{"compound": "cubic Mo", "space_group": "Im-3m", "system": "interstitial N-N pair, supercell of 108 sites, d(N–N) = 2.83 Å, 2 host neighbors in common, CN(N–Mo) = 6 each", "method": "PBEsol on rescaled r²SCAN geometries", "remark": "not checked against measurements; the interaction reaches far, so further shells and periodic images may matter", "binding energy of the complex (positive if association is favoured) [eV]": 0.321}